r2SCAN+rVV10 predicts that the band of the O-H stretch of hydrogen-bonded OH bonded to Hf and Si (one mode per cell) at the reacting site before the step O-HfCl3* + H → O-HfCl2* + HCl (earlier: HfCl4 binds at O-H and loses Cl as HCl) on (101)-oriented alpha-cristobalite SiO2 with 4.9 Q3 Si-OH surface sites per nm² (lateral cell size 1.6 nm²) (remark: such values missed their lab check in r2SCAN+rVV10; rough for a hydrogen-bonded group) has an anharmonic vibrational frequency in the Morse approximation of 3326 cm^-1. ωB97M-V/SMD//B3LYP-D4 predicts that aqueous-phase rupture of the Si–Ge linkage in SiH(GeH3)2-GeH3, a cluster mimicking SiGe, by OH⁻ in the presence of N(CH3)4⁺ (3 extra explicit H2O, [preassociated etchant] = 1 M, associative mechanism) (remark: this method missed its lab check) has an electronic complexation energy (reactant complex minus separated reactants) of -30.8 kJ mol⁻¹, an electronic energy of transition state 1 (silicon–oxygen bond formation) referenced to the infinitely separated reactants of -20.9 kJ mol⁻¹, an electronic energy ΔE of the first intermediate (an adduct) with the separated reactants as zero of -45.2 kJ mol⁻¹, an electronic energy of the bond-cleaved second intermediate (new substituent at the center) measured from the reactants at infinite separation of -50.0 kJ mol⁻¹, a relative electronic energy of TS3 (H transfer, separated reactants set to zero) of -25.4 kJ mol⁻¹ and an electronic energy of the product complex relative to the isolated reactants of -105.1 kJ mol⁻¹. DD-PBE0 on HSE06 geometries predicts that interstitial H neighboring a Ti atom occupying a Hf lattice site in orthorhombic HfO2 (hafnium(IV) oxide) (Pca21) (charge -3, spin 1, about C1 symmetry, nucleus: Hf with 7 O at 2.04 to 2.28 Å, 3.51 Å from the atom with the most spin) (remark: the electron may be partly the host's own) has a Voronoi atomic spin population ρ of 0.002 electrons. HSE06 on r2SCAN geometries gives an O atom (bonded to 3 Ga; 1.91 Å from the defect) at an O vacancy (charge +2; the missing O was bonded to 1 In and 2 Ga; nearest metals Ga at 2.1 Å, Ga at 2.2 Å, In at 2.9 Å, In at 3.3 Å and Ga at 3.4 Å) in amorphous In-Ga mixed oxide with a molar In-to-Ga ratio of 1:2 (remark: such values missed their lab check; a learned potential made the glass) an oxygen-17 quadrupolar coupling C_Q of -3.50 MHz. PBEsol predicts that a cluster of 4 Mg atoms on adsorbate-free Si(100) in the p(2×2) buckled-dimer reconstruction (lowest-energy geometry found, no chemical reaction with the support) (remark: the same calculation in r2SCAN+rVV10 missed its lab check; may include a change of the surface itself) has a −E_form per atom of the adsorbed cluster, relative to isolated adatoms (positive = stable) of 0.13 eV and an adatom detachment energy (one atom, final state an isolated adatom) of 0.49 eV. r²SCAN predicts that orthorhombic Ni2Si (dinickel silicide) (Pnma) (Co2Si prototype, b < a < c setting, [100] tensile loading, other stresses relaxed to zero) has a relative change in volume ΔV/V0 under 6.6% tensile strain of 2.4 %, a relative change in volume ΔV/V0 under 6.9% tensile strain of 2.5 %, a relative change in volume ΔV/V0 under 7.2% tensile strain of 2.6 %, a relative change in volume ΔV/V0 under 7.5% tensile strain of 2.7 % and a relative change in volume ΔV/V0 under 10% tensile strain of 3.3 %. r2SCAN+rVV10 gives SiMe3(NMe2) adsorbed on bare Ge(111), with adatoms and rest atoms (2×2) (coverage 0.60 per nm², intact) a slab deformation energy of 0.08 eV, a ΔE_def of the adsorbate of 0.14 eV, an interaction energy of adsorbate and substrate frozen in their adsorbed geometries of -1.20 eV and a dispersion component of the adsorption energy from the nonlocal correlation functional of -0.38 eV. r²SCAN predicts that Tl-doped AlN (P63mc, 2.78% of Al sites substituted, 1.3×10²¹ cm⁻³) (periodic charge-neutral doping, pristine r2SCAN lattice constants, SOC not included) (remark: not checked against measurements) has a change in energy with doping of the lowest level arising from valence band edge splitting of -0.492 eV, a SW of the lowest VBM sublevel of 13 %, a valence band edge shift due to doping (second split component from the bottom) of 0.041 eV and a spectral weight of the second-lowest sublevel of the split valence band edge of 83 %. rev-vdW-DF2 gives the band of the Ru-C stretch of CH bonded to two C and Ru (mixed with the skeletal bend at CH bonded to two C and Ru; one mode per cell) at the reacting site after the step RuCp2 → Ru(C5H5)* + C5H5* on O/Ir(111) at θ = 1/4 ML, fcc hollow sites, (2×2) (lateral cell size 1.0 nm²) (remark: not checked against measurements; the product may have lower forms) an infrared intensity I⊥ (per cell, field perpendicular to the surface plane) of 0.0 km/mol. r²SCAN gives a Ti atom occupying a Hf lattice site neighboring a P atom occupying a Si lattice site in zircon-type hafnium(IV) silicate (charge -1, Cs symmetry, local vibrational mode: the only one, mainly a stretch of O-P) (remark: its lab check passed, but had no case like this; may lie within the host's longitudinal optical band) a harmonic isotopic shift on replacing ¹⁶O with ¹⁸O at a site 1.51 Å from the defect's P of -30.2 cm^-1. rev-vdW-DF2 gives the reaction CH3CH(CH3)OH* → CH3CH(CH2)OH* + H* on Mo(110) precovered with 3.6 PF3 per nm² (1.12 nm² cell) a C-H separation at the saddle point for the dissociating bond of 1.51 Å, a magnitude of the imaginary frequency at the transition state in the rigid-slab approximation of 986 cm^-1, a net QTAIM charge on the adsorbate in the transition state of -0.28 e and a ZPE(TS) − ZPE(reactant state) of -0.16 eV. r2SCAN+rVV10 predicts that the reaction Ga-O + NH3 → Ga-NH2 + H-O of one molecule with one Ga-O bond in vitreous InGaZnO4 (at the transition state, for one typical 1.84 Å Ga–O bond, with the attacked Ga bonded to 4 O and the leaving O to 2 Ga and 1 Zn at 111° and 113° to the bond) (remark: a learned potential made the glass; other bonds change too; the attacked bond doesn't fully break) has a magnitude of the imaginary frequency with all other glass atoms fixed of 299 cm^-1, a separation between the Ga under attack and the departing O of 1.91 Å, a d(Ga–N) between the attacked atom and the N from the molecule of 2.48 Å, a distance d(N–H) between the molecule's N and the H being transferred of 1.39 Å and a d(O_leaving–H_transferred) of 1.08 Å.